* rhombohedral Mg3Sc2Al8Te8S10 [R-3m, No. 166]: r²SCAN electronic dielectric permittivity εel (r2SCAN meta-GGA) 6.11
* orthorhombic Tm3B5O12 [Pmna, No. 53], (100) surface: r²SCAN E_surf 1.46 J m⁻²
* triclinic Li2SrBr4 [P-1, No. 2]: HSE calculated minimum vertical gap between the valence and conduction bands 5.76 eV
* triclinic MgSn3O7 [P-1, No. 2]: HSE E_form -1.85 eV per atom
* triclinic SnGeO2F4 [P-1, No. 2]: r²SCAN+rVV10 magnetic moment 0.00 μB/atom
* rhombohedral Sc2Ti2C3 [R-3m, No. 166]: r²SCAN E_form -0.78 eV per atom
* orthorhombic Cs12Ag5BiAuTa5Te20Se4 [F222, No. 22]: r²SCAN+rVV10 E_form -0.76 eV per atom
* Na4TeO5 [P-1], (011) surface: r²SCAN E_surf 0.75 J m⁻²
* orthorhombic KYZnTe3 [Cmcm, No. 63], (011) surface: r²SCAN+rVV10 E_surf 0.42 J m⁻²
* orthorhombic Nb6AgTe [Cmcm, No. 63]: r²SCAN energy above the convex hull of competing phases 72 meV per atom, density of states at the Fermi energy 0.78 per eV per atom
* hexagonal TaWSi4 [P6422, No. 181], (10-13) surface: r²SCAN E_surf 2.15 J m⁻²
* trigonal Sc8Ti13C19 [P3, No. 143]: r²SCAN volume per atom 11.7 A^3/atom
* cubic K3NaSn2Se [Fd-3m, No. 227], (331) surface: r²SCAN+rVV10 (remark: perhaps lowered by a distortion) E_surf 0.35 J m⁻²
* triclinic KBa7Bi2SbTe3 [P1, No. 1]: HSE calculated minimum vertical gap between the valence and conduction bands 1.72 eV, calculated E_gap with SO coupling 1.36 eV
* hexagonal AuReN2 [P63/mmc, No. 194]: r²SCAN E_form -0.04 eV per atom
* trigonal Na2La7 [P-3m1, No. 164]: r²SCAN+rVV10 largest site-resolved magnetic moment 0.19 μB, magnetization 0.00 T, modulus of the electron spin polarization P(EF) 0.00 %, energy by which FM order is favored over the best competing order -59 meV per magnetic atom